Computed values

As measured, unstrained LaAlO3 (R-3c) has a refractive index of 2 (single crystal, at 611 nm). Calculations on rhombohedral lanthanum aluminium oxide [R-3c] (shear strain of +2.25% between the [1-100] and [11-20] directions) with G0W0+BSE yield a refractive index at 589 nm with excitons of 2.122.
Calculations on BiGaO3 [Cm] with HSE06+BSE yield a refractive index at 589 nm with excitons of 2.378.
Calculations on GaAlN2 [P4/mmm] (ε_biax = -2% in the (100) plane) with HSE06+BSE yield a refractive index at 589 nm with excitons of 2.480.
Experimentally, unstrained MgSe (rock salt, Fm-3m) has a refractive index of 2.44 (at 589 nm). With G0W0+BSE, we obtain for B1 magnesium selenide (shear strain of +3.6% between the [110] and [001] directions) a refractive index at 589 nm with excitons of 2.690.
Calculations on Li2H4O2BrI [Pmm2] (uniaxial strain ∥ [001]: +0.5%) with G0W0+BSE yield a refractive index at 589 nm with excitons of 1.812.
With HSE06+BSE, we obtain for AgAlO2 [P63/mmc] a refractive index at 589 nm with excitons of 2.468.
In experiments on unstrained Y2Ge2O7 (P41212), the refractive index is 1.84. Calculations on yttrium digermanate [C2/m] (ε_biax = +2% in the (001) plane) with G0W0+BSE yield a refractive index at 589 nm with excitons of 1.876.
With HSE06+BSE, we obtain for AlSiCN [P3m1] (-2.4% biaxial strain in the (0001) plane) a refractive index at 589 nm with excitons of 2.488.
With G0W0+BSE, we obtain for MgZnO2 [I41/amd] (ε_biax = -0.75% in the (001) plane) a refractive index at 589 nm with excitons of 1.938.
With HSE06+BSE, we obtain for MgZn2WN4 [I-42m] a refractive index at 589 nm with excitons of 2.568.
With HSE06+BSE, we obtain for GaAl4N5 [I-4] (at 10 GPa) a refractive index at 589 nm with excitons of 2.202.
With HSE06+BSE, we obtain for GaAlB2N4 [Cm] (-2.4% biaxial strain in the (100) plane) a refractive index at 589 nm with excitons of 2.285.
In the lab, unstrained YAlO3 (Pnma) shows a refractive index of 1.95. Calculations on yttrium monoaluminate [P3m1] (ε_biax = -1% in the (0001) plane) with HSE06+BSE yield a refractive index at 589 nm with excitons of 2.010.
With HSE06+BSE, we obtain for YAsO2S [P3m1] a refractive index at 589 nm with excitons of 2.979.
With HSE06+BSE, we obtain for Mg4SnGe3N8 [P1] a refractive index at 589 nm with excitons of 2.326.
In the lab, unstrained SiC (2H, P63mc) shows a refractive index of 2.6686 (at 500 nm). Calculations on 2H-carborundum (ε_biax = -0.75% in the (11-20) plane) with HSE06+BSE yield a refractive index at 589 nm with excitons of 2.723.
Calculations on Al3GaO6 [Pc] (uniaxial strain ∥ [010]: -1%) with HSE06+BSE yield a refractive index at 589 nm with excitons of 1.916.
Calculations on hafnium zirconate [P-4m2] (superlattice with 1/1 periodicity) with HSE06+BSE yield a refractive index at 589 nm with excitons of 2.353.
Experimentally, unstrained KTaO3 (cubic, Pm-3m) has a refractive index of 2.24 (single crystal, at 623 nm). With HSE06+BSE, we obtain for cubic potassium metatantalate (uniaxial strain ∥ [110]: +1%) a refractive index at 589 nm with excitons of 2.384.
With HSE06+BSE, we obtain for BaHOBr [P63mc] a refractive index at 589 nm with excitons of 1.883.
Calculations on rhombohedral BiAlO3 with HSE06+BSE yield a refractive index at 589 nm with excitons of 2.550.
Calculations on MgSiS3 [R-3] with G0W0+BSE yield a refractive index at 589 nm with excitons of 2.667.
Measurements on unstrained AlN (phase not stated) find a refractive index of 2.2 (single crystal, approximate, nearly constant over 400-600 nm). With HSE06+BSE, we obtain for rock salt aluminium nitride (shear strain of +3.6% between the [110] and [001] directions) a refractive index at 589 nm with excitons of 2.386.
Calculations on HfZrGe2O8 [I-4m2] (+1.6% (100) biaxial strain, out-of-plane dimension fixed) with HSE06+BSE yield a refractive index at 589 nm with excitons of 2.092.
When unstrained AlAs (zincblende, F-43m) is measured, the refractive index is 3.178 (at 573 nm). Calculations on aluminium arsenide (ε_biax = +1% in the (111) plane) with HSE06+BSE yield a refractive index at 589 nm with excitons of 3.390.
With G0W0+BSE, we obtain for GeSi5N8 [F-43m] (at 2 GPa) a refractive index at 589 nm with excitons of 2.273.
When BAs (zincblende, F-43m) at ambient pressure is measured, the refractive index is 3.04 (at 908 nm). With HSE06+BSE, we obtain for wurtzite boron monoarsenide (at 16 GPa) a refractive index at 589 nm with excitons of 3.245.
With HSE06+BSE, we obtain for GeSn2SiO8 [Cmm2] a refractive index at 589 nm with excitons of 1.982.
In experiments on unstrained MgAl2O4 (cubic spinel, Fd-3m), the refractive index is 1.72 (ceramic). Calculations on MgAl2O4 spinel [Fd-3m] (+1% uniaxial strain along [110]) with HSE06+BSE yield a refractive index at 589 nm with excitons of 1.778.
Calculations on PbAl2Si2O8 [P-3] with HSE06+BSE yield a refractive index at 589 nm with excitons of 1.842.
With HSE06+BSE, we obtain for CaGe2O5 [P-1] (ε_biax = +2% in the (100) plane) a refractive index at 589 nm with excitons of 1.909.
With HSE06+BSE, we obtain for ScSbO4 [Cmmm] a refractive index at 589 nm with excitons of 2.086.